crystal	symmetry	method	remark	formation energy [eV/atom]
CsHg2TlTeSe3	#1	vdW-DF2	doubtful: it includes the strain energy of another functional's geometry	-0.38
Ag2Al2SeS3	#5	HSE06 hybrid DFT	-	-0.86
FeCoPtNi	R3m	MACE-MPA-0 (machine-learned potential)	-	-0.01
Pb2Bi2S5	#164	LAK	doubtful: it includes the strain energy of another functional's geometry	-0.53
MgCd2Zn2S5	Cm	GGA-PBEsol	-	-0.86
Nb2W3MoC6	#25	GGA-PBEsol	-	-0.22
Pt2Pd2Ni5	#12	r2SCAN meta-GGA	-	-0.05
FeCo5Al6	#65	DFT-LDA	doubtful: it includes the strain energy of another functional's geometry	-0.66
Zr2CrN3	#71	optPBE-vdW	doubtful: it includes the strain energy of another functional's geometry	-1.40
BiTeS2O	P4/nmm	HSE06 hybrid DFT	doubtful: it includes the strain energy of another functional's geometry	-0.38
TaCo2Ni	I-4m2	GGA-PBEsol	-	-0.24
LaNiGe	P4/nmm	r2SCAN meta-GGA	-	-0.73
HfPt2Cu	#139	r2SCAN+SOC	doubtful: it includes the strain energy of another functional's geometry	-0.91
Hf8AlGa3N4	#166	r2SCAN meta-GGA	-	-1.20
Mg2PbCu2In2	C2/m	PET-OMat-S (machine-learned potential)	-	-0.01
Li2IrI3Br3	P1	GGA-PBEsol	doubtful: it includes the strain energy of another functional's geometry	-0.87
ScTi4Ir5	#123	PET-OMAD-S (machine-learned potential)	-	-0.87
SrRhBi	#11	r2SCAN meta-GGA	-	-0.60
Mg3Y3ZnSi2	#189	TM	doubtful: it includes the strain energy of another functional's geometry	-0.57
BaPdBiSb	Cmcm	PET-OMat-S (machine-learned potential)	-	-0.71
Cs3Bi3S3Te2Se	#8	HSE06 hybrid DFT	-	-0.75
TiHfZrTaSe8	Cm	r2SCAN+D3(BJ)	-	-1.32
Ti3MoRu2	#123	GGA-PBEsol	-	-0.53
ScAlGe	I4/mmm	GGA-PBEsol	-	-0.64